Calculated properties

HSE06 hybrid DFT predicts that rhombohedral BaSrPdZn intermetallic (space group R3m) has a formation energy from the elements of -0.5 eV per atom.